Computed values

- AgCdInS3 (Cm), 3d5/2 core orbital of cadmium: DFT-HSE06 binding energy relative to the valence band maximum 402.09 eV
- CaF6NaV (P42nm), 1s core orbital of sodium: r2SCAN+U binding energy relative to the valence band maximum 1070.59 eV